Computed values

## YPdRhGe2 in I-4m2, no. 119
LAK results
E_form: -0.78 eV atom⁻¹

## Sr2FeO3 in Immm, no. 71
GGA-PBEsol results
E_form: -2.29 eV atom⁻¹